DFT results

Calculations on a tin-on-antimony substitution (site 3 of 3) in Y2ZnSb4 [P-4m2, No. 115] (1/16 substitution) with N12 yield a mean density of states in a window of roughly ±0.4 eV centred on E_F of 0.343 states/eV per atom.
Calculations on a neutral zinc-on-palladium antisite in SrPdNiZn [R3m, No. 160] (32-atom simulation cell) with HSE12 yield a mean density of states in a window of roughly ±0.4 eV centred on E_F of 0.327 states/eV per atom.
Calculations on an indium-on-gallium substitution in β-GaTe (1/16 substitution) with DFT (LDA) yield a mean density of states in a window of roughly ±0.4 eV centred on E_F of 0.043 states/eV per atom.
With r2SCAN+SOC, we obtain for a neutral platinum-on-yttrium antisite in Y2RhPt5 [Pbam, No. 55] (32-atom simulation cell) a mean density of states in a window of roughly ±0.4 eV centred on E_F of 0.789 states/eV per atom.
With r2SCAN+rVV10, we obtain for a neutral gold-site vacancy (next to 2 Au and 10 Cu) in Au5Cu7 [C2/m, No. 12] (36-atom simulation cell) a mean density of states in a window of roughly ±0.4 eV centred on E_F of 0.294 states/eV per atom.
Calculations on a neutral W-on-Pt antisite in W2CoPt [I4/mmm] (36-atom cell) with DFT-PBEsol yield a mean density of states in a window of roughly ±0.4 eV centred on E_F of 0.730 states/eV per atom.
Calculations on a titanium-on-vanadium substitution in Hf2Nb2VC5 [R3m, No. 160] (1/4 substitution) with DFT-r2SCAN yield a mean density of states in a window of roughly ±0.4 eV centred on E_F of 0.317 states/eV per atom.
With HSEsol, we obtain for triclinic IrTe2 [P-1] a mean density of states in a window of roughly ±0.4 eV centred on E_F of 0.312 states/eV per atom.